clean stepped Si(001)-2×1 with rebonded SB steps, reaction AsH2C(CH3)3(g) → AsHC(CH3)3* + H* (dissociative adsorption) at two neighbouring rebonded atoms at a step's foot (bare Si and bare Si), 4.73 nm² surface cell by r2SCAN+rVV10 (remark: the steps were kept buckled, though a level form with spins is lower in some methods) => d(As–Si) at the TS (bond formed) 2.37 Å, d(H–Si) at the TS (bond formed) 2.05 Å, d(As–H) at the TS (bond cleaved) 1.67 Å, lower bound on ν‡ (imaginary mode, absolute value) 438 1/cm